DFT results

AlZn3Ag4Ba2 (P-4m2) by r2SCAN meta-GGA => mean atoms-in-molecules (AIM) charge on Ba 1.26 e, mean atoms-in-molecules (AIM) charge on Ag -0.79 e, mean atoms-in-molecules (AIM) charge on Zn -0.02 e, mean atoms-in-molecules (AIM) charge on Al 0.69 e
GaTi2Sb3 (P-4m2) by r2SCAN meta-GGA => mean atoms-in-molecules (AIM) charge on Ti 1.26 e, mean atoms-in-molecules (AIM) charge on Ga -0.27 e, mean atoms-in-molecules (AIM) charge on Sb -0.75 e
MnCuTlCl6 (C2) by r2SCAN+U+rVV10 => mean atoms-in-molecules (AIM) charge on Tl 0.81 e, mean atoms-in-molecules (AIM) charge on Cu 1.03 e, mean atoms-in-molecules (AIM) charge on Mn 1.60 e, mean atoms-in-molecules (AIM) charge on Cl -0.57 e
Y6Ge2PTe3 (C2/m) by r2SCAN+rVV10 => mean atoms-in-molecules (AIM) charge on Y 1.75 e, mean atoms-in-molecules (AIM) charge on Ge -2.12 e, mean atoms-in-molecules (AIM) charge on P -2.00 e, mean atoms-in-molecules (AIM) charge on Te -1.41 e
BiAgNa2 (Cmcm) by r2SCAN+rVV10 => mean atoms-in-molecules (AIM) charge on Na 0.80 e, mean atoms-in-molecules (AIM) charge on Ag -0.38 e, mean atoms-in-molecules (AIM) charge on Bi -1.23 e
ZnCuNb2 (P4/mmm) by r2SCAN meta-GGA => mean atoms-in-molecules (AIM) charge on Nb 0.65 e, mean atoms-in-molecules (AIM) charge on Cu -0.74 e, mean atoms-in-molecules (AIM) charge on Zn -0.55 e
HfZnGa6 (P4/mmm) by r2SCAN meta-GGA => mean atoms-in-molecules (AIM) charge on Hf 1.31 e, mean atoms-in-molecules (AIM) charge on Zn 0.16 e, mean atoms-in-molecules (AIM) charge on Ga -0.25 e
Co2Fe3 (R-3m) by r2SCAN meta-GGA => mean atoms-in-molecules (AIM) charge on Fe 0.15 e, mean atoms-in-molecules (AIM) charge on Co -0.22 e
Nb2MnFe (Fm-3m) by r2SCAN meta-GGA => mean atoms-in-molecules (AIM) charge on Nb 0.74 e, mean atoms-in-molecules (AIM) charge on Mn -0.74 e, mean atoms-in-molecules (AIM) charge on Fe -0.73 e
GaIrZr (P-62m) by r2SCAN meta-GGA => mean atoms-in-molecules (AIM) charge on Zr 1.72 e, mean atoms-in-molecules (AIM) charge on Ir -1.85 e, mean atoms-in-molecules (AIM) charge on Ga 0.13 e
Hf2Zn3 (Cmcm) by r2SCAN meta-GGA => mean atoms-in-molecules (AIM) charge on Hf 1.19 e, mean atoms-in-molecules (AIM) charge on Zn -0.79 e
ordered Hf0.25Zr0.75Al2 (P3m1) by r2SCAN meta-GGA => mean atoms-in-molecules (AIM) charge on Hf 0.86 e, mean atoms-in-molecules (AIM) charge on Zr 0.97 e, mean atoms-in-molecules (AIM) charge on Al -0.47 e
strontium zincate (Pna21) by r2SCAN meta-GGA => mean atoms-in-molecules (AIM) charge on Sr 1.56 e, mean atoms-in-molecules (AIM) charge on Zn 1.22 e, mean atoms-in-molecules (AIM) charge on O -1.39 e
LiSrN (Pnma) by r2SCAN meta-GGA => mean atoms-in-molecules (AIM) charge on Li 0.84 e, mean atoms-in-molecules (AIM) charge on Sr 1.34 e, mean atoms-in-molecules (AIM) charge on N -2.19 e
sodium trithiophosphate (Cmc21) by r2SCAN meta-GGA => mean atoms-in-molecules (AIM) charge on Na 0.87 e, mean atoms-in-molecules (AIM) charge on P 2.31 e, mean atoms-in-molecules (AIM) charge on O -1.58 e, mean atoms-in-molecules (AIM) charge on S -1.12 e
Zn4Au2Pt (Cmmm) by r2SCAN meta-GGA => mean atoms-in-molecules (AIM) charge on Pt -0.89 e, mean atoms-in-molecules (AIM) charge on Au -0.70 e, mean atoms-in-molecules (AIM) charge on Zn 0.57 e
Sn5BaTe7 (Cmcm) by r2SCAN+rVV10 => mean atoms-in-molecules (AIM) charge on Ba 1.39 e, mean atoms-in-molecules (AIM) charge on Sn 0.73 e, mean atoms-in-molecules (AIM) charge on Te -0.72 e
Sc8As4PS3 (R-3m) by r2SCAN meta-GGA => mean atoms-in-molecules (AIM) charge on Sc 1.67 e, mean atoms-in-molecules (AIM) charge on As -1.74 e, mean atoms-in-molecules (AIM) charge on P -1.86 e, mean atoms-in-molecules (AIM) charge on S -1.52 e
IrLa2Si3 (Fmmm) by r2SCAN meta-GGA => mean atoms-in-molecules (AIM) charge on La 1.56 e, mean atoms-in-molecules (AIM) charge on Ir -1.78 e, mean atoms-in-molecules (AIM) charge on Si -0.45 e
Pa3PbRb4O12 (Im-3m) by r2SCAN meta-GGA => mean atoms-in-molecules (AIM) charge on Rb 0.85 e, mean atoms-in-molecules (AIM) charge on Pb 2.10 e, mean atoms-in-molecules (AIM) charge on Pa 2.95 e, mean atoms-in-molecules (AIM) charge on O -1.20 e
InAg3 (I4/mmm) by r2SCAN meta-GGA => mean atoms-in-molecules (AIM) charge on Ag -0.15 e, mean atoms-in-molecules (AIM) charge on In 0.44 e
TaVP3O12 (R3c) by r2SCAN+U => mean atoms-in-molecules (AIM) charge on Ta 3.18 e, mean atoms-in-molecules (AIM) charge on V 2.38 e, mean atoms-in-molecules (AIM) charge on P 3.92 e, mean atoms-in-molecules (AIM) charge on O -1.44 e
C14H10N4O3 (P-1) by r2SCAN+rVV10 => mean atoms-in-molecules (AIM) charge on C 0.22 e, mean atoms-in-molecules (AIM) charge on H 0.17 e, mean atoms-in-molecules (AIM) charge on O -0.75 e, mean atoms-in-molecules (AIM) charge on N -0.62 e
K2FrI3 (P-3m1) by r2SCAN+rVV10 => mean atoms-in-molecules (AIM) charge on Fr 0.81 e, mean atoms-in-molecules (AIM) charge on K 0.83 e, mean atoms-in-molecules (AIM) charge on I -0.82 e